Crystal	Space group	System	Functional	DOS within ~0.4 eV of EF [states/eV per atom]
HfTiB2	P21/m	neutral B interstitial, 32-atom cell	DFT (PBE)	0.471
ScZnSi	P-6m2, no. 187	-	r2SCAN+D3(BJ)-ATM	0.389